Computed values

According to DD-PBE0 on HSE06 geometries, a substitutional Ge impurity next to a substitutional Zn impurity (GeSi–ZnSi) in diamond cubic Si (#227) (charge -1, spin 1/2, about Cs symmetry, nucleus: Si with 4 Si at 2.36 Å, 3.81 Å from the atom with the most spin, mean of 2 alike) (remark: sensitive to the k-mesh; the isotropic part lacks core polarization) has an isotropic ²⁹Si hyperfine coupling a of -15.1 MHz and an axial ²⁹Si hyperfine coupling b (A∥ = a + 2b) of -4.60 MHz. At the scalar-relativistic LDA level, the Sc–Sb pair (neutral atoms, isolated) (lowest electronic state found, relative to the separate atoms) (remark: not checked against measurements) shows an interaction energy (0.25 Å apart) of 10929.9 eV, an interaction energy (0.3 Å apart) of 7107.3 eV, an interaction energy (0.35 Å apart) of 4788.6 eV, an interaction energy (0.4 Å apart) of 3357.6 eV, an interaction energy (0.45 Å apart) of 2435.2 eV and an interaction energy (0.5 Å apart) of 1818.7 eV. According to r2SCAN, Cu on Ru's site in amorphous Ru46W28N26 (mean over sites) (remark: a learned potential made the glass) has a Bader charge of Cu of 0.13 e, a Bader volume of Cu of 11.1 Å³, a magnetic moment of Cu of 0.0 μB and a distance from Cu to its nearest atom of 2.02 Å. At the transition-state theory on r2SCAN+rVV10 level, the reaction O-H* + Hf(OiPr)4 → O-Hf(OiPr)3* + iPrOH (Hf(OiPr)4 = tetraisopropoxohafnium) on amorphous Al$_2$O$_3$ film surface with an areal OH density of 7.2/nm² (2.22 nm² cell, gas at 10 Pa) (remark: this method missed its lab check on sticking probabilities; a higher saddle may lie on the way; an upper limit; no saddle was found; one patch of a glass that a learned potential made; the slab has a lower form) shows a log10 of the reaction probability per collision (250 °C) of 0.0. At the PBEsol on r2SCAN geometries level, Nb-site Rh at the energy barrier top for 1/2[1$\bar{1}$1] shear on (110) in Nb (#229) (remark: not checked against measurements) shows a segregation energy (on the site nearest the fault plane, negative if bound) of 0.270 eV and a segregation energy (on the lowest site near the fault, negative if bound) of 0.041 eV. According to HSE06 (relaxed in HSE06) + transition-state theory with r2SCAN prefactors, V_O in a-In-Ga-O (In:Ga = 1:5) (180-atom sample no. 3) (remark: a learned potential made the glass; not checked against measurements; corrected for the glass's own relaxation) has a log10 of the defect's diffusivity in cm²/s (charge +2, at 100 °C) of -26.3, a log10 of the defect's diffusivity in cm²/s (charge +2, at 200 °C) of -21.1, a log10 of the defect's diffusivity in cm²/s (charge +2, at 300 °C) of -17.7 and a log10 of the defect's diffusivity in cm²/s (charge +2, at 400 °C) of -15.3. According to LAK + defect scattering theory, a Si self-interstitial (Si$_\text{i}$) in ZrSi$_2$ (#63) (remark: not checked against measurements; another form has nearly the same energy) has a residual resistivity in the dilute limit (averaged over directions) of 50.3 μΩ cm per at.%. At the ωB97M-V//ωB97X-D3(BJ) level, gaseous PH(NH2) (name: amidohydridophosphorus) (remark: a structure keeps a stray imaginary mode) shows a P 3p share of the orbital emptied by vertical ionization of 76 %, a N 2p share of the orbital emptied by vertical ionization of 22 % and a root-mean-square radius of the orbital emptied by vertical ionization of 1.6 Å. At the r2SCAN level, an O atom (bonded to 1 In, 1 Ga and 2 Zn; 2.91 Å from the defect) at an O vacancy (charge 0; the missing O was bonded to 1 In, 1 Ga and 2 Zn; nearest metals Ga at 1.5 Å, Zn at 1.8 Å, In at 2.3 Å, Zn at 2.6 Å and Ga at 3.4 Å) in a-InGaZnO$_4$ (cooling rate 270 K/ps) (remark: such values missed their lab check; a learned potential made the glass; the structure isn't a minimum in HSE06; includes a lasting rearrangement of the glass; the sign means little, as η is near 1) shows a quadrupole coupling C_Q of ¹⁷O of 2.34 MHz and a field-gradient asymmetry η of 0.94. According to r2SCAN, In$_2$Li$_3$ (#166) (r2SCAN structure) has a ballistic conductance per area (across the (0001) plane) of 0.371 ×10¹⁵ S/m², a ballistic conductance per area (across the (10-10) plane) of 0.462 ×10¹⁵ S/m², a ballistic conductance per area (across the (11-20) plane) of 0.464 ×10¹⁵ S/m² and a ballistic conductance per area (across the (10-11) plane) of 0.445 ×10¹⁵ S/m². According to optB88-vdW//r2SCAN+rVV10, the reaction O-H* + RuO4 → O-RuO3(OH)* on Cu2O(100) with 5.6 bridging OH per nm² (a model of copper's native oxide) (1.43 nm² cell) (remark: r2SCAN+rVV10 missed its lab check on barriers; a lower path may exist; a structure isn't fully relaxed; an electron probably moves on adsorption; its electronic state is in doubt; the path was followed in a higher electronic state) has an activation barrier (from the adsorbed state) of 0.91 eV. According to HSE06, an O vacancy with added 2 F near the interface of amorphous Al2O3 on amorphous InGaZnO4 (6.4 Å into the amorphous InGaZnO4 from interface 1) (remark: one site in one model; the defect moves or rebonds away from this site; a lower structure may be missing; includes a wider rearrangement of the stack; not checked against measurements) has a binding energy (positive if bound) relative to 2 separate atoms of interstitial F 6.3 Å into the amorphous InGaZnO4 (Fermi level at the CBM of amorphous InGaZnO4) of 0.91 eV. At the r2SCAN+rVV10 level, a surface Hf atom (bonded to 6 O, and to O of the adsorbate; 1.6 Å below the adsorbate-free surface's top heavy atom; one of 2 alike) beside the adsorbed product of the step O-H* + MoO2Cl2 → O-MoO2Cl* + HCl on surface-hydroxylated m-HfO$_2$($\bar{1}$11) (2.3 OH_t and 2.3 OH_br per nm²) (coverage 0.76 per nm²) (remark: the product may have lower forms) shows a shortest bond length Hf-O of 2.02 Å, a longest bond length Hf-O of 2.23 Å and a bond length Hf-O (to the adsorbate) of 2.17 Å. At the RPBE on rescaled PBEsol geometries level, a free-standing 4.07 nm thick (111) film of Pt (Fm-3m) (18 atomic layers, 300 K, current along [10-1]) (remark: not checked against measurements) shows a ballistic conductance per width of 93.8 G₀/nm, a ballistic conductance per cross-sectional area of 1.75 ×10¹⁵ S/m², a ratio to the bulk's ballistic conductance per area of 0.872 and a ratio to the bulk's conductivity (at the same constant relaxation time) of 0.714. According to r2SCAN, As at the Si position next to interstitial O (As$_\text{Si}$–O$_\text{i}$) in 4H-SiC (4H polytype, charge -1, on the Si site with 4 C at 1.88 to 1.89 Å, atom: As with 4 C at 1.94 Å, part of the defect) has a Bader charge of As (ground state) of 1.29 e. According to PBE0-D3(BJ), the gas-phase reaction ScCl2(SMe) → ScCl2 + SMe (remark: not checked against measurements) has a bond dissociation enthalpy at 298 K of 348.0 kJ/mol and a reaction entropy at 298 K and 1 bar of 151 J/(mol K).